HfTiTaPd (P4mm), (110) surface, 4.6 Å film | r2SCAN+SOC | work function 3.97 eV
Hf2ZrCo4Si4 (Immm, no. 71) | vdW-DF-cx | density of states within about 0.4 eV of the Fermi level 0.674 states/eV per atom
AgHg2GaSe4 (I-42m, no. 121), Bi substituting for Hg, on 1 of 8 sublattice sites | DFT (LDA) (remark: doubtful: it includes the strain energy of another functional's geometry) | substitution energy 1.12 eV
triclinic BiNbO4, Ta substituting for Nb (site 2 of 2), on 1 of 4 sublattice sites | DFT (LDA) (remark: doubtful: it includes the strain energy of another functional's geometry) | substitution energy -0.48 eV
HfSbTe (Immm), (100) surface, 9.6 Å film | r2SCAN+rVV10 | work function 4.34 eV
Ga2Al2NP3 (R3m, no. 160), (11-20) surface plane, 9.2 Å thick film | DFT (LDA) | electron affinity 4.30 eV
La2NiAg (P2_1/m, no. 11), neutral Ag vacancy, relative to the pure elements, supercell of 32 atoms | PET-OMat-S (machine-learned potential) | defect formation energy 0.82 eV
SrRuRhP2 (I-4m2, no. 119), Hf substituting for Sr, on 1 of 5 sublattice sites | DFT-HSE06 (remark: doubtful: it includes the strain energy of another functional's geometry) | substitution energy 3.01 eV
D88 Ti5Si3, In substituting for Si, on 1 of 12 sublattice sites | MS-B86bl | density of states within about 0.4 eV of the Fermi level 0.665 states/eV per atom
Ca2Ni (Pnma, no. 62) | HSE12s | density of states within about 0.4 eV of the Fermi level 0.583 states/eV per atom
Pd2AgSn (Fm-3m, no. 225), (110) surface plane, 9.0 Å thick film | DFT-r2SCAN | mean distance to the nearest neighbour 2.747 Å | distance between the film's outermost nuclei 7.106 Å | shortest distance between two atoms 2.711 Å
K2PdTe2 (Cmc2_1, no. 36) | DFT-HSE06 | volume 34.0 Å³/atom
InGa4Al3N8 (P3m1, no. 156), neutral N vacancy (site 8 of 8), relative to the pure elements, supercell of 48 atoms | DFT-r2SCAN | defect formation energy 5.47 eV
Hg5BiTe6 (P1, no. 1), dopants far apart | DFT-HSE06 | calculated gap between filled and empty levels 0.000 eV
CsSnF3 (Pnma), (010) surface, 4.5 Å film | DFT-HSE06 | calculated band gap 5.27 eV
Ga5Al3Sb8 (Cm, no. 8), Ge substituting for Al (site 2 of 3), on 1 of 6 sublattice sites | WC | calculated gap between filled and empty levels 0.000 eV